Computed values

Formula & Space group & System & Method & Remark & Highest zone-center phonon frequency [cm⁻¹] \\
\hline
Cs₂CdSnBr₆ & Fm-3m & - & BEEF-vdW & without LO-TO splitting & 153 \\
TiZn₂Si & P4/mmm & - & HSE & without LO-TO splitting & 334 \\
NiCoO2 & R-3m & on the lattice of PtCoO2 & GGA-PBEsol & without LO-TO splitting & 581 \\
Pb₄ZnS₅ & I-4m2 & - & SevenNet-0 (machine-learned potential) & without LO-TO splitting & 235 \\